Calculated properties

PET-OMAD-S (machine-learned potential) run on Zr5HfN6 in P-6m2, Pb substituting for Zr (Pb_Zr) (site 1 of 3), site fraction 1/20 finished: ΔE_sub = 6.9 eV
GGA-PBEsol run on RuCoNi2 in R-3m finished: density of states within about 0.2 eV of the Fermi energy = 1.351 states/eV per atom, mean magnitude of the group velocity on the Fermi surface = 2.860 10⁵ m/s, spin polarization around the Fermi energy = -34.21 %, max. atomic spin moment ms = 1.712 Bohr magnetons